corundum-type Rh₂O₃ by r2SCAN meta-GGA -> shear modulus of elasticity 112 GPa, elastic modulus (E) 293 GPa
cubic Fe₃Ir₁₃ in Im3̄m by r2SCAN meta-GGA -> shear modulus of elasticity 185 GPa, elastic modulus (E) 465 GPa
Ti3Ta2C4 in P-3m1 by r2SCAN meta-GGA -> shear modulus of elasticity 185 GPa, elastic modulus (E) 449 GPa
monoclinic NaAlSiO₄ in P2₁/m by r2SCAN meta-GGA -> shear modulus of elasticity 55.9 GPa, elastic modulus (E) 144 GPa [measured: NaAlSiO4 (nepheline, P63): shear modulus 31.2 GPa (natural mineral, Vishnevya Mts), Young's modulus 70.1 GPa (natural mineral, Southeast Tuva)]
cubic LaBi in Fm3̄m by r2SCAN meta-GGA -> shear modulus of elasticity 30 GPa, elastic modulus (E) 75 GPa
monoclinic BaThTe₄ in C2/m by r2SCAN+rVV10 -> shear modulus of elasticity 22.6 GPa, elastic modulus (E) 57 GPa
OsVTe3 in P21/m by r2SCAN+rVV10 -> shear modulus of elasticity 22 GPa, elastic modulus (E) 54 GPa
cubic MnPtSb in F4̄3m by r2SCAN meta-GGA -> shear modulus of elasticity 36 GPa, elastic modulus (E) 98 GPa